{"formula": "B6P5N", "sg": "P31m", "xc": "DFT (PBE)", "Vickers hardness (empirical estimate) [GPa]": 26.46, "longitudinal speed of sound in a polycrystal [km/s]": 11.71, "transverse speed of sound in a polycrystal [km/s]": 7.606, "elastic Debye temperature [K]": 1128}
{"formula": "Hf2SiAs3", "sg": "P-4m2", "case": "Ge at the As position (Ge_As) (8-fold site), 1 in 12", "xc": "rev-vdW-DF2", "density of states within about 0.4 eV of the Fermi level [states/eV per atom]": 0.294}
{"formula": "TaBiS4", "sg": "Cm", "case": "neutral missing Bi atom (V_Bi), 36-atom cell", "xc": "r2SCAN+D3(BJ)", "mean outward shift of the defect site's first shell of neighbours [Å]": 0.020, "largest shift of a host atom [Å]": 0.908}
{"formula": "MgGeN2(11-20)", "sg": "P3m1", "case": "8.1 Å film", "xc": "HSE06@PBE", "ionization energy [eV]": 5.85}